AM05 gives Sn incorporated on the Bi sublattice (Sn_Bi) in tetragonal AgBiF₄ in I4₁md (1 in 4) (remark: doubtful) a total spin moment per cell of 0.327 Bohr magnetons and a largest atomic spin magnetic moment of 0.125 Bohr magnetons.